Calculated properties

Sr3Fe3TaSi2O14 in P321, trigonal
functional: PBE0
calculated least direct gap: 5.15 eV
calculated band gap with spin-orbit coupling: 4.95 eV
density: 4.79 g/cm³
energy above competing phases: -1 meV/atom

thortveitite-type In2Si2O7
functional: DFT-r2SCAN
energy of a vacancy of O in a face: 3.07 eV